Task: estimate the TPSS result for orthorhombic Hf1 O4 Sn1 (space group Pnc2).
Answer: electron band mass 0.41 m_0

Q: What does HSE06+D3(BJ) give for a two-dimensional (2D) nanosheet of rhombohedral Hf1 Pt1 Se6 Sn1 (space group R3) (2 ML)?
A: The electron band mass is 1.43 m_0.

Q: What does r2SCAN give for a neutral silver self-interstitial in trigonal Ag1 F6 Pt1 Rb1 (space group P312) (27 atoms/cell) (remark: doubtful: the moment doesn't fit the electron count, so bands are partly filled on this k-mesh)?
A: The calculated widest band gap in the vicinity of the Fermi level is 1.498 eV and the calculated occupied-unoccupied gap is 0.000 eV.

Task: estimate the r2SCAN result for triclinic Al2 As1 Ga4 P5 (space group P1).
Answer: K<sub>0</sub> 86 GPa

Task: estimate the r2SCAN+D3(BJ)-ATM result for the neutral chlorine interstitial in triclinic N6 Zn1 (space group P1) (supercell size: 28 atoms, chemical potential limit: Zn-rich) (remark: doubtful: it includes the strain energy of another functional's geometry).
Answer: defect formation energy 0.68 eV

Task: estimate the HSE06 result for monoclinic Cu2 S2 Se2 Si1 Zn1 (space group C2).
Answer: calculated widest band gap in the vicinity of the Fermi level 2.051 eV and calculated occupied-unoccupied gap 2.051 eV

Task: estimate the EAM (force field) result for orthorhombic Al8 Co5 Cu1 Ni2 (space group Amm2).
Answer: largest normal-mode wavenumber at the simulation cell's Brillouin-zone center 343.0 cm⁻¹

Q: What does PBEsol give for tetragonal Cd1 Pb4 Sn2 Te8 Zn1 (space group I4/mmm) (remark: doubtful)?
A: The mean density of states in a window of roughly ±0.4 eV centred on E<sub>F</sub> is 0.223 states/eV per atom.